## Ta2CuPtAl4 (Cmmm, no. 65)
WC results
remark: doubtful: it includes the strain energy of another functional's geometry
energy of mixing from TaCuAl2 and TaPtAl2 in the I4/mmm structure: 30.30 meV/atom